{"compound": "O on V(110) exposed to 1000 L O2 at 250 K", "method": "the mean of r2SCAN and BEEF-vdW", "remark": "a bulk oxide is more stable", "incremental adsorption energy per atom for the last O atoms [eV]": -2.47, "average O adsorption energy [eV]": -4.30}
{"compound": "phosphorus impurity occupying germanium site 4 in plane 3, surrounded by 3 Ge and 1 Si, at an amorphous Ti0.50(Si,Ge)0.50 contact on Si0.5Ge0.5 (sample 4)", "method": "a tunnelling model on r2SCAN (VASP, relaxed, force limit: 0.01)", "log10(contact resistivity in ohm-cm²)": -9.36}
{"compound": "a-Ti0.50(Si,Ge)0.50/Si0.5Ge0.5 interface with S replacing Si in the amorphous film (site 1, neighboring 3 Ge and 1 Si, wide sample 6)", "method": "a tunnelling model on HSE06+SOC", "log10(contact resistivity in ohm-cm²)": -8.84}
{"compound": "Σ5 twist (100) grain boundary in Co, second form, with B in hole 1 and S in hole 2 and B in hole 3", "method": "PET-OMATPES (a learned potential)", "average segregation energy per defect [eV]": -1.94, "grain-boundary energy γGB [J/m2]": -1.41, "grain-boundary free volume [Å]": 0.784}
{"compound": "2-fold supercell of the Σ5(210) iridium grain boundary with phosphorus and hydrogen co-segregated to interstitial sites 1 and 2 respectively", "method": "r2SCAN (CP2K, on a learned potential's structure)", "specific resistance γR [fΩ m²]": 0.731}
{"compound": "O/Cu/Cu/V(110) at +4% strain", "method": "PET-MAD (a learned potential)", "adsorption energy E_ads of O at 1/4 monolayer [eV]": -3.30, "differential Ead of O (θ from 1/4 to 1/2 ML) [eV]": -2.44, "differential O chemisorption energy (1/2 → 1 ML) [eV]": -0.553, "O–surface stretching frequency at 1/4 ML [cm⁻¹]": 224}
{"compound": "P for Si in the film (site 1, with 1 Ni and 3 Si as neighbours) at a contact of amorphous Ni0.50Si0.50 on Si, sample 3", "method": "r2SCAN", "ΔV on dopant incorporation [Å3]": 0.730, "residual ΔE after dopant removal [eV]": 0.0013, "residual volume change after dopant removal (absolute value) [Å3]": 0.34}
{"compound": "a (11-21) grain boundary in Ru with C in hole 1", "method": "LDA (SIESTA, on a learned potential's structure, single-ζ)", "specific resistance γR [fΩ m²]": 0.6326}
{"compound": "silicon atom jump along Si(0)-Si(III)-O at the interface between Si(111) and SiO2 (model A, entry 1, with Si-Si distance 2.34 Å and Si-O-Si angle 117°)", "method": "PET-MAD (a learned potential)", "formation energy referenced to the atom in crystalline Si [eV]": 1.57, "E_final − E_initial for the jump [eV]": 2.02}
{"compound": "Ge migration along O-Si⁴⁺-O at the Si(001)/SiO2 interface under -5.0% strain (model A, around site 3, Si-O-Si angles 124° and 162°)", "method": "PET-MAD (a learned potential)", "formation energy referenced to the atom in crystalline Si [eV]": 4.56, "E_final − E_initial for the jump [eV]": 0.377}
{"compound": "sulfur diffusion along Si¹⁺-O-Si⁴⁺ in model C of the Si(110)/SiO2 interface (across path 10, Si-O-Si bond angle 135°)", "method": "PET-MAD (a learned potential)", "formation energy referenced to the atom in crystalline Si [eV]": 1.55, "migration barrier [eV]": 0.781}
{"compound": "B for Si in plane 3 (site 1, with 4 Si as neighbours) at a contact of amorphous Ni0.50Si0.50 on Si, sample 1", "method": "r2SCAN (VASP, relaxed, k points: 4)", "segregation energy with respect to a bulk site [eV]": -0.424, "electron injection barrier shift [eV]": 0.428, "ΔV on dopant incorporation [Å3]": -10.1}
{"compound": "a Σ11(113) grain boundary in Cu with C in hole 1 and C for its roomy atom and S for its tight atom, in a 5-fold cell", "method": "r2SCAN", "average segregation energy per defect [eV]": -0.757, "grain-boundary energy γGB [J/m2]": -0.33, "grain-boundary free volume [Å]": 0.742, "specific resistance γR [fΩ m²]": 0.6876}
{"compound": "atomic oxygen on a +0.8% strained Ir(111) surface", "method": "PET-MAD (a learned potential)", "adsorption energy E_ads of O at 1/4 monolayer [eV]": -2.78, "differential Ead of O (θ from 1/4 to 1/2 ML) [eV]": -2.43, "differential O chemisorption energy (1/2 → 1 ML) [eV]": -1.24, "O–surface stretching frequency at 1/4 ML [cm⁻¹]": 466}
{"compound": "oxidative addition of the H3Si–SiH3 bond to GeHCl", "method": "OrbMol (a learned potential, on PBE0 structures)", "reaction energy ΔE [kJ mol⁻¹]": -133.49, "singlet–triplet gap of the inserting species [kJ mol⁻¹]": 162.71}
{"compound": "sample 10 of the Si/amorphous Ti0.50Si0.50 junction with Si replaced by B at site 3 of the film (neighbour shell of 4 Ti and 1 Si)", "method": "PET-MAD (a learned potential, unrelaxed)", "segregation energy with respect to a bulk site [eV]": -0.102}